Formula; Symmetry; Functional; Result
Sc2CuZn16; R3m; DFT (r2SCAN); "absorptive part of the interband relative permittivity at 0.5 eV 136; absorptive part of the interband relative permittivity at 0.75 eV 66; absorptive part of the interband relative permittivity at 1 eV 35; absorptive part of the interband relative permittivity at 1.25 eV 25; absorptive part of the interband relative permittivity at 1.5 eV 22; absorptive part of the interband relative permittivity at 2 eV 22"
Rh2La3CaSi6; P6/mmm; DFT (r2SCAN); "absorptive part of the interband relative permittivity at 3 eV 13; absorptive part of the interband relative permittivity at 5 eV 10"
In5PdBa; P4/mmm; DFT (r2SCAN); "absorptive part of the interband relative permittivity at 0.5 eV 51; absorptive part of the interband relative permittivity at 0.75 eV 49; absorptive part of the interband relative permittivity at 1 eV 53; absorptive part of the interband relative permittivity at 1.25 eV 47; absorptive part of the interband relative permittivity at 1.5 eV 36; absorptive part of the interband relative permittivity at 2 eV 17"
Cs2Se2Cl; C2/m; r2SCAN+rVV10; "absorptive part of the interband relative permittivity at 0.5 eV 8.7; absorptive part of the interband relative permittivity at 0.75 eV 7.3; absorptive part of the interband relative permittivity at 1 eV 11; absorptive part of the interband relative permittivity at 1.25 eV 6.4; absorptive part of the interband relative permittivity at 1.5 eV 4.7; absorptive part of the interband relative permittivity at 2 eV 2.3"